Calculated properties

formula & method & Ni-O distance (new bond in the first product) [Å] & Ni-O Mayer bond order (new bond in the first product) & Hirshfeld charge on the Ni in the first product [e] \\
\hline
oxo-transfer reaction NiCl2 + N2O → NiOCl2 + N2 in the gas phase & ωB97X-D3(BJ) & 1.70 & 1.25 & 0.38 \\